Calculated properties

| Compound | Space group | Functional | Shear modulus (Hill average) [GPa] | Young's modulus (Hill average) [GPa] | Elastic constant C11 [GPa] | Elastic constant C12 [GPa] | Elastic constant C13 [GPa] | Elastic constant C33 [GPa] |
|---|---|---|---|---|---|---|---|---|
| Ba$_{2}$ZnAl | R3m | PET-MAD-S 1.6 (machine-learned potential) | 6.25 | 15.42 | 33.31 | 5.28 | 1.94 | 12.52 |
| Ag3Cu7 | R-3m | EAM (force field) | 28.73 | 79.45 | 148.1 | 85.75 | 86.69 | 216.5 |